Formula & System & Theory & Remark & Potential energy (relative to the slab at rest and the projectile far away) [eV] \\
\hline
initially bare Si(100), with buckled dimers (p(2×2)), after adding 13.5 F per nm² & one impact of a neutral 50 eV Ar atom, incident at 55° from the normal, on a line that passes 1.98 Å from F 1.0 Å above the top and 0.81 Å from F 0.9 Å above the top, slab at 0 K, at the moment of the greatest force on the projectile & DFT (r2SCAN) & not checked against measurements; one trajectory, not a mean & 13.38 \\
clean m-HfO2(-111) & one impact of a neutral 50 eV Kr atom, θ = 0°, aim point 0.1 Å from the topmost Hf atom, impact parameters 1.69 Å to O at the top and 0.10 Å to Hf at 0.9 Å below the top, T = 0 K, at peak force on the projectile & PBEsol on r²SCAN geometries & not checked against measurements; one trajectory, not a mean & 34.59 \\
rearranged form of amorphous SiO2 with F & one impact of a neutral 50 eV Ar atom, incident at 30° from the normal, on a line that passes 1.22 Å from F at the top and 0.88 Å from O 3.1 Å below the top, slab at 0 K, at the moment of the greatest force on the projectile & PBEsol on r²SCAN geometries & not checked against measurements; one trajectory, not a mean; a learned potential made the glass & 20.54 \\
W(110) loaded with 7.1 Cl per nm², starting from the bare surface & one impact of a neutral 25 eV Ar atom, normal incidence, impact parameter 1.48 Å to Cl (1.9 Å above the top) and 0.57 Å to W (at the top), slab at 0 K, at the instant of peak force on the projectile & DFT (r2SCAN) & not checked against measurements; one trajectory, not a mean & 12.19 \\